First-principles data

PBE+D3 run on ordered SnSi₁.₅Ge₀.₅C₂ (P3m1), N at the C position (next to 3 Si and 1 Sn), site fraction 1/16 finished: density of states within about 0.4 eV of the Fermi level = 0.123 states/eV per atom
DFT-r2SCAN run on benitoite-type BaTiSi₃O₉, neutral native Ba interstitial, simulation box of 28 atoms finished: largest shift of a host atom = 0.126 Å
optB88-vdW run on ordered Si₁.₅Ge₀.₅CO₂ (C2) (remark: doubtful: it includes the strain energy of another functional's geometry) finished: energy of mixing from Ge2CO2 and Si2CO2 in the I-4m2 structure = -2.206 meV/atom
DFT-PBEsol run on indium(III) nitride (InN), (101̄0)-oriented film, ~12 Å thick, outermost In replaced by B finished: mean distance to the nearest neighbour = 1.934 Å, height between the outermost atoms = 9.130 Å, distance from a replaced site to the nearest atom of the rest of the film = 1.364 Å
r2SCAN+D4 run on bismuth(III) telluride (Bi₂Te₃), neutral Te vacancy (3-fold site) in a sheet, simulation box of 35 atoms finished: electron affinity = 4.37 eV
DFT-PBEsol run on (0 1 0)-oriented Zr₄CrN₅ surface (Immm), film thickness 9.0 Å finished: work function = 2.62 eV
r2SCAN+rVV10 run on Li₈SeS₃O₁₆ (P1) (remark: doubtful: it includes the strain energy of another functional's geometry) finished: formation energy = -2.01 eV/atom
DFT-PBEsol run on lonsdaleite (carbon) (P6₃/mmc), (0001) surface plane, H-terminated 8.3 Å slab finished: ionization potential = 3.34 eV